Calculated properties

Calculations on HfGeSi4N8 (space group I-4, #82) with PW91 yield a me* of 0.51 mₑ.

Calculations on S (space group P3121) with r²SCAN+D3(BJ) yield a me* of 1.26 mₑ.

Calculations on a sheet of ZnPS3 (space group C2/m) (2 layers) with LDA yield a me* of 0.23 mₑ.

Calculations on Cu3TaSeS3 (space group R3m, #160) with r²SCAN+rVV10 yield a me* of 1.16 mₑ.

With r²SCAN, we obtain for Pt2Pd2Se6TeS (space group P1) a me* of 0.42 mₑ.

With PBE, we obtain for an atomically thin sheet of ordered WSe1.5Te0.5 a me* of 0.38 mₑ.

Calculations on ordered CaHf0.75Zr0.25S3 (space group Pm, #6) with r²SCAN yield a me* of 0.51 mₑ.

With PBEsol, we obtain for YScAlInN4 (space group Pmm2, #25) a me* of 0.46 mₑ.